At the optB88-vdW//r²SCAN+rVV10 level, the reaction [C6H6N]* + HfCl4 → Cl* + [C6H6N]HfCl3* at a full inhibitor layer of aniline (bound by aniline → C6H6N* + ½ H2; 3.5 per nm²), less one molecule per cell, on W(110) with a (2×1) overlayer of 0.5 ML O in threefold hollow sites (simulation cell cross-section 1.70 nm²) (remark: not checked against measurements; from a constrained structure, not a true saddle) shows an energy of the transition state with respect to the separated reactants of -0.54 eV and an ETS − EIS, with the adsorbed state as initial state (IS) of 0.34 eV.
According to r²SCAN+rVV10, the reaction O-H* + Hf(MeCp)2Me2 → O-Hf(MeCp)2Me* + CH4 (Hf(MeCp)2Me2 = dimethylbis(methylcyclopentadienyl)hafnium) at a full inhibitor layer of acetylacetone (enol) (bound by Hacac + OH* → C5H7O2* + H2O; 3.3 per nm²), less one molecule per cell, on amorphous HfO2 with 6.7 OH per nm² (1.19 nm² cell) (remark: not checked against measurements; a surface atom is drawn up, over an unknown barrier; an unconfirmed saddle; one patch of a glass that a learned potential made) has an energy of the transition state with respect to the separated reactants of 1.16 eV, an ETS − EIS, with the adsorbed state as initial state (IS) of 1.86 eV and a change in transition-state energy due to the inhibitor (inhibited − uninhibited, most favorable site on each) of 1.68 eV.
According to optB88-vdW//r²SCAN+rVV10, the reaction MoO2Cl2 → MoOCl2* + O* at a full inhibitor layer of aniline (bound by aniline → C6H6N* + ½ H2; 3.3 per nm²) on clean (10-10) facet of Ru (simulation cell cross-section 0.92 nm²) (remark: not checked against measurements; an unconfirmed saddle; its electronic state is in doubt; r2SCAN+rVV10's magnetism here may be an artefact; the inhibitors move aside, over an unknown barrier) has an energy of the transition state with respect to the separated reactants of -1.60 eV and a change in transition-state energy due to the inhibitor (inhibited − uninhibited, most favorable site on each) of 2.04 eV.
At the optB88-vdW//r²SCAN+rVV10 level, the reaction Mo(CO)6 → Mo(CO)5* + CO* at a full inhibitor layer of 1,2,4-triazole (bound by triazole → C2H2N3* + ½ H2; 5.6 per nm²), less one molecule per cell, on pristine (100) surface of TiN (simulation cell cross-section 1.78 nm²) (remark: not checked against measurements; from a constrained structure, not a true saddle; its electronic state is in doubt) shows an energy of the transition state with respect to the separated reactants of 3.40 eV, an ETS − EIS, with the adsorbed state as initial state (IS) of 4.38 eV and a change in transition-state energy due to the inhibitor (inhibited − uninhibited, most favorable site on each) of 4.22 eV.
At the optB88-vdW//r²SCAN+rVV10 level, the reaction Ru(tmm)(CO)3 → Ru(tmm)(CO)2* + CO* (Ru(tmm)(CO)3 = tricarbonyl(trimethylenemethane)ruthenium) at a full inhibitor layer of octylphosphonic acid (bound by OctPO3H2 → PC8H18O3* + ½ H2; 5.4 per nm²) on clean (111) facet of Cu (simulation cell cross-section 1.48 nm²) (remark: not checked against measurements; a surface atom is drawn up, over an unknown barrier; from a constrained structure, not a true saddle; the inhibitors move aside, over an unknown barrier) shows an energy of the transition state with respect to the separated reactants of 6.03 eV, an ETS − EIS, with the adsorbed state as initial state (IS) of 6.47 eV and a change in transition-state energy due to the inhibitor (inhibited − uninhibited, most favorable site on each) of 6.07 eV.